Simulation summary

glassy WO3, one H2 molecule, lowest-energy interstitial site of one cell, centre 2.74 Å from the nearest pristine host atom, shortest contact with the host H···O 2.68 Å
functional: rev-vdW-DF2 on r²SCAN+rVV10 geometries
remark: not checked against measurements; a learned potential made the glass; its cells are open ones, with large voids
binding energy of the dissolved species in the host (free gas as zero, negative if bound): -0.14 eV

interstitial Na in amorphous Ti47N33O20, initial guess: largest voids, structure relaxed, mean across sites
functional: PBEsol on r²SCAN geometries
remark: not checked against measurements; a learned potential made the glass
formation energy in the Na-rich limit (bulk Na reference): 0.45 eV

Ta4N3 [I4/mmm, #139], K substituting for Ta, vacancy-ordered rock-salt structure, lowest-energy inequivalent site
functional: optB86b-vdW on r²SCAN geometries
remark: not checked against measurements
heat of solution of potassium (references: bulk K and bulk Ta): 3.47 eV

molybdenum hemicarbide (Mo2C) [Pbcn, #60], Si substituting for Mo
functional: RPBE on r²SCAN geometries
remark: not checked against measurements
heat of solution of silicon (references: bulk Si and bulk Mo): 1.93 eV

Al3Sc [Pm-3m], Re on Al's site
functional: PBEsol on r²SCAN geometries
remark: not checked against measurements
heat of solution of rhenium (references: bulk Re and bulk Al): 0.64 eV

interstitial Mo in amorphous Sc2O3, charge state +1, EF at midgap, averaged over the lowest-energy site of each cell
functional: DD-PBE0 on r²SCAN geometries
remark: not checked against measurements; a learned potential made the glass; charge or spin leaves the guest in some cells; an electronic state is unsure
solution energy with a gas-phase Mo atom as reference: -2.71 eV

interstitial Ga in amorphous LaAlO3, charge state +1, EF at midgap, averaged over the lowest-energy site of each cell
functional: DD-PBE0 on r²SCAN geometries
remark: not checked against measurements; a learned potential made the glass
solution energy with a gas-phase Ga atom as reference: -2.14 eV

Ta2N [P-31m], interstitial P, most stable site, P takes a site of N and pushes that atom out, P next to 6 Ta, host N displaced off the lattice sites, P taken from PH3 with release of H2
functional: PBEsol on rescaled r²SCAN geometries
remark: not checked against measurements; the lowest interstitial has a host atom off its site, which may take a high barrier to reach; in the undisturbed crystal it would dissolve less, bind to vacancies more strongly and perhaps move faster
solution energy without ZPE correction: 2.20 eV
solution energy including r2SCAN zero-point energy: 2.06 eV